Simulation summary

formula & system & theory & remark & quadrupole coupling C_Q of ¹⁷O [MHz] \\
\hline
low-density a-InGaZnO₄ model with ρ = 5.24 g·cm⁻³ & O atom (bonded to 1 In and 3 Zn; 2.96 Å from the defect) at interstitial H (charge +1; as a hydroxyl; nearest metals Ga at 2.4 Å, Zn at 2.7 Å, Zn at 2.9 Å, Zn at 2.9 Å and Ga at 3.1 Å) & HSE06 on r2SCAN geometries & such values missed their lab check; a learned potential made the glass & 3.56 \\